Calculated properties

compound, case, method, remark, "core-level Ru 3d5/2 binding energy (from the Fermi level, calibrated to one measured line) [eV]", core-level Ru 3d5/2 binding-energy shift (relative to the substrate's own line) [eV]
bare Ru(0001), "surface Ru atom (bonded to 9 Ru, and to N of the adsorbate; level with the adsorbate-free surface's top heavy atom; one of 2 alike) beside the adsorbed product of the step NMe2* → MeN=CH2* + H* (earlier: NMe2 is adsorbed alone), coverage 0.99 per nm²", RPBE ΔSCF on r²SCAN+rVV10 geometries, "its lab check passed, but had no case like this; the product may have lower forms", 279.83, -0.16